ωB97X-D3(BJ) run on gaseous TeS⁻, doublet, anion of: tellurium monosulfide finished: q_Hirshfeld(Te) = -0.46 e, q_Hirshfeld(S) = -0.54 e, net Hirshfeld spin population at the Te site = 0.58, net Hirshfeld spin population at the S site = 0.42
ωB97X-D3(BJ) run on gaseous TeH(NCO), name: hydrido(isocyanato)tellurium finished: q_Hirshfeld(Te) = 0.23 e, q_Hirshfeld(H) = 0.02 e, Hirshfeld charge on the isocyanato ligand = -0.24 e
ωB97X-D3(BJ) run on gaseous TeMe2, name: dimethyltellurium finished: q_Hirshfeld(Te) = 0.07 e, charge per CH3 ligand (Hirshfeld) = -0.03 e
ωB97X-D3(BJ) run on gaseous Te(NMe2)2, name: bis(dimethylamido)tellurium finished: q_Hirshfeld(Te) = 0.23 e, charge per NMe2 ligand (Hirshfeld) = -0.12 e
ωB97X-D3(BJ) run on gaseous TeF3⁻, singlet, anion of: tellurium trifluoride finished: q_Hirshfeld(Te) = 0.09 e, least positive fluorine partial atomic charge (Hirshfeld) = -0.40 e, most positive F net atomic charge by Hirshfeld partitioning = -0.28 e
ωB97X-D3(BJ) run on gaseous TeH(NCO)⁺, doublet, cation of: hydrido(isocyanato)tellurium finished: q_Hirshfeld(Te) = 0.83 e, q_Hirshfeld(H) = 0.09 e, Hirshfeld charge on the isocyanato ligand = 0.08 e, net Hirshfeld spin population at the Te site = 0.77, net Hirshfeld spin population at the H site = 0.01, Hirshfeld spin population on the isocyanato ligand = 0.23
ωB97X-D3(BJ) run on gaseous TeI3, name: tellurium triiodide finished: q_Hirshfeld(Te) = 0.28 e, least positive iodine partial atomic charge (Hirshfeld) = -0.14 e, most positive I net atomic charge by Hirshfeld partitioning = 0.00 e, net Hirshfeld spin population at the Te site = 0.40, lowest Hirshfeld spin population among the iodine atoms = 0.03, highest I Hirshfeld spin population = 0.28
ωB97X-D3(BJ) run on gaseous TeH(SiMe3), name: hydrido(trimethylsilyl)tellurium finished: q_Hirshfeld(Te) = -0.10 e, Hirshfeld charge q of the H atom bonded only to the central Te = 0.00 e, Hirshfeld charge on the trimethylsilyl ligand = 0.10 e
ωB97X-D3(BJ) run on gaseous Te(SiMe3)2⁺, doublet, cation of: bis(trimethylsilyl)tellurium finished: q_Hirshfeld(Te) = 0.30 e, Hirshfeld charge on each trimethylsilyl ligand = 0.35 e, net Hirshfeld spin population at the Te site = 0.89, Hirshfeld spin population on each trimethylsilyl ligand = 0.06
ωB97X-D3(BJ) run on gaseous Te(OH)2, name: dihydroxotellurium finished: q_Hirshfeld(Te) = 0.30 e, sum of the O and H Hirshfeld charges in each hydroxo ligand = -0.15 e
ωB97X-D3(BJ) run on gaseous TeCl, name: tellurium monochloride finished: q_Hirshfeld(Te) = 0.13 e, q_Hirshfeld(Cl) = -0.13 e, net Hirshfeld spin population at the Te site = 0.90, net Hirshfeld spin population at the Cl site = 0.10
ωB97X-D3(BJ) run on gaseous TeOF3, name: trifluorooxotellurium finished: q_Hirshfeld(Te) = 0.81 e, q_Hirshfeld(O) = -0.14 e, least positive fluorine partial atomic charge (Hirshfeld) = -0.25 e, most positive F net atomic charge by Hirshfeld partitioning = -0.18 e, net Hirshfeld spin population at the Te site = 0.01, net Hirshfeld spin population at the O site = 0.92
ωB97X-D3(BJ) run on gaseous TeCl(OMe)⁺, doublet, cation of: chloro(methoxo)tellurium finished: q_Hirshfeld(Te) = 0.85 e, q_Hirshfeld(Cl) = 0.07 e, methoxo ligand charge (Hirshfeld) = 0.08 e, net Hirshfeld spin population at the Te site = 0.70, net Hirshfeld spin population at the Cl site = 0.10, Hirshfeld spin density on the methoxy group = 0.19
ωB97X-D3(BJ) run on gaseous TeMe(NCO), name: (isocyanato)(methyl)tellurium finished: q_Hirshfeld(Te) = 0.25 e, total Hirshfeld charge of the methyl group = 0.00 e, Hirshfeld charge on the isocyanato ligand = -0.25 e
ωB97X-D3(BJ) run on gaseous TeH(tBu)⁻, doublet, in loosely held pieces, anion of: (tert-butyl)hydridotellurium finished: q_Hirshfeld(Te) = -0.77 e, net Hirshfeld spin population at the Te site = 0.01
ωB97X-D3(BJ) run on gaseous TeH(SiH3)⁺, doublet, cation of: hydrido(silyl)tellurium finished: q_Hirshfeld(Te) = 0.58 e, Hirshfeld charge q of the H atom bonded only to the central Te = 0.08 e, Hirshfeld charge of the silyl group = 0.34 e, net Hirshfeld spin population at the Te site = 0.93, Hirshfeld N_α − N_β for the terminal H on the central Te = 0.01, sum of Hirshfeld atomic spin populations over the silyl ligand = 0.06
ωB97X-D3(BJ) run on gaseous TeO2Br, name: bromodioxotellurium finished: q_Hirshfeld(Te) = 0.72 e, charge on each oxygen atom by Hirshfeld partitioning = -0.33 e, q_Hirshfeld(Br) = -0.06 e, net Hirshfeld spin population at the Te site = 0.19, Hirshfeld spin population ρ_spin of each O = 0.35, net Hirshfeld spin population at the Br site = 0.11
ωB97X-D3(BJ) run on gaseous TeO3⁺, doublet, cation of: tellurium trioxide finished: q_Hirshfeld(Te) = 1.07 e, least positive oxygen partial atomic charge (Hirshfeld) = -0.03 e, most positive O net atomic charge by Hirshfeld partitioning = -0.02 e, net Hirshfeld spin population at the Te site = 0.03, lowest Hirshfeld spin population among the oxygen atoms = -0.90, highest O Hirshfeld spin population = 0.93
ωB97X-D3(BJ) run on gaseous TeO2⁺, doublet, cation of: tellurium dioxide finished: q_Hirshfeld(Te) = 1.18 e, least positive oxygen partial atomic charge (Hirshfeld) = -0.17 e, most positive O net atomic charge by Hirshfeld partitioning = 0.00 e, net Hirshfeld spin population at the Te site = 0.05, lowest Hirshfeld spin population among the oxygen atoms = -0.01, highest O Hirshfeld spin population = 0.96
ωB97X-D3(BJ) run on gaseous Te(OH)(OMe)⁻, doublet, anion of: hydroxo(methoxo)tellurium finished: q_Hirshfeld(Te) = -0.12 e, hydroxo ligand Hirshfeld charge q(OH) = -0.39 e, methoxo ligand charge (Hirshfeld) = -0.48 e, net Hirshfeld spin population at the Te site = 0.78, OH ligand Hirshfeld spin population = 0.10, Hirshfeld spin density on the methoxy group = 0.12
ωB97X-D3(BJ) run on gaseous Te(SH)2, name: bis(sulfanyl)tellurium finished: q_Hirshfeld(Te) = 0.13 e, Hirshfeld partial charge on each hydrosulfide ligand = -0.06 e
ωB97X-D3(BJ) run on gaseous TeF4⁻, doublet, anion of: tellurium tetrafluoride finished: q_Hirshfeld(Te) = 0.45 e, charge on each fluorine atom by Hirshfeld partitioning = -0.36 e, net Hirshfeld spin population at the Te site = 0.70, Hirshfeld spin population ρ_spin of each F = 0.07
ωB97X-D3(BJ) run on gaseous Te(iPr)Cl⁻, doublet, anion of: chloro(isopropyl)tellurium finished: q_Hirshfeld(Te) = -0.19 e, Hirshfeld charge of the iPr ligand = -0.25 e, q_Hirshfeld(Cl) = -0.56 e, net Hirshfeld spin population at the Te site = 0.73, Hirshfeld spin population on the isopropyl ligand = 0.04, net Hirshfeld spin population at the Cl site = 0.22
ωB97X-D3(BJ) run on gaseous TeH(SMe)⁺, doublet, cation of: hydrido(methanethiolato)tellurium finished: q_Hirshfeld(Te) = 0.56 e, Hirshfeld charge q of the H atom bonded only to the central Te = 0.08 e, Hirshfeld charge on the methanethiolato ligand = 0.37 e, net Hirshfeld spin population at the Te site = 0.59, Hirshfeld N_α − N_β for the terminal H on the central Te = 0.01, Hirshfeld spin population on the methanethiolato ligand = 0.40